DFT-r2SCAN predicts that Rb3RhCl2F4 [C2/m] (remark: doubtful) has a conduction-band effective mass of 3.47 mₑ.
DFT-HSE06 predicts that W substituting for Cd in CdSiP2 [I-42d] (1 in 8) (remark: doubtful) has a calculated largest energy gap near the Fermi level of 0.935 eV. Experimentally, undoped CdSiP2 (I-42d) has a band gap of 2.2 eV.